Simulation summary

compound & space group & system & method & remark & CBM depth below vacuum [eV] \\
\hline
ordered Sn$_{0.5}$Ge$_{0.5}$Te & R3m, #160 & sheet, thickness 1 layer & r²SCAN & doubtful & 4.33 \\
K4MgCdSn2 & P-6m2 & (11-20) surface, 13.0 Å film & r²SCAN+rVV10 & - & 2.85 \\
Na$_{2}$Tl$_{3}$Br$_{5}$ & - & (100) film, approximately 13 Å thick, indexed in the ordered unit cell, with In on the outermost Tl sites & HSE12+SOC & - & 3.04 \\
Bi2Se3 & R-3c & (0001) surface, 9.7 Å film & MS-PBEl & - & 3.80 \\
ZrPtSSe3 & Cm & sheet, 2 layers & sX-LDA & doubtful & 5.13 \\
Rb$_{2}$GeBr$_{2}$I$_{2}$ & I4/mmm, #139 & (0 0 1) face, 9.1 Å slab & PBEsol & - & 3.51 \\
WMoS4 & Cmm2 & sheet, 1 layer & HSE06+D3(BJ) & - & 4.05 \\
SrReO$_{3}$ & C2/m, #12 & (1 0 0) face, 12.3 Å slab & PBEsol & - & 2.64 \\
laurionite-type BaHOCl & - & (0 1 0) face, 11.9 Å slab & r²SCAN+rVV10 & - & 0.77 \\
KNaTeBr$_{6}$ & P312, #149 & (11-20) face, 11.0 Å slab & LDA & - & 5.45 \\
RaSnF6 & R-3 & (11-20) surface, 11.3 Å film & HSE06 & - & 3.36 \\
KIBr2 & R-3m & (11-20) surface, 7.9 Å film & PBEsol+D3(BJ) & - & 3.92 \\
ordered Cd$_{0.2}$Hg$_{0.2}$Zn$_{0.6}$Te & R3m, #160 & (11-20) face, 6.6 Å slab & r²SCAN & - & 3.66 \\
BeCdO$_{2}$ & I-42d, #122 & (1 1 0) face, 8.2 Å slab & HSE06 & - & 3.55 \\
CrClBr$_{2}$ & C2/m, #12 & sheet, thickness 1 layer & rev-vdW-DF2 & - & 4.91 \\
ordered Sr$_{0.5}$Ca$_{0.5}$AgAs & P-3m1, #164 & (11-20) face, 4.5 Å slab & r²SCAN+rVV10 & - & 3.22 \\
MgPb$_{3}$S$_{4}$ & R-3m, #166 & (10-10) face, 5.8 Å slab & HSE06 & - & 4.24 \\
ScPbIO$_{6}$ & P312, #149 & (11-20) face, 8.1 Å slab & LDA & - & 5.50 \\
LiCaBi & Pnma, #62 & (1 0 0) face, 11.5 Å slab & HSE06 & - & 2.80 \\
Pb$_{2}$CdS$_{3}$ & Imm2, #44 & (1 0 0) face, 8.4 Å slab & HISS & - & 3.26 \\
Ca3VN3 & Cmcm & (001) surface, 7.5 Å film & LDA & - & 2.29 \\
Sn$_{5}$GeS$_{6}$ & - & sheet & WC & doubtful & 3.18 \\
PdCrO4 & I41md & (110) surface, 4.5 Å film & MGGAC & - & 6.19 \\
ordered Mg$_{0.4}$Cd$_{0.2}$Zn$_{0.4}$Te & I-4m2, #119 & (1 0 0) face, 4.4 Å slab & PBEsol & - & 3.34 \\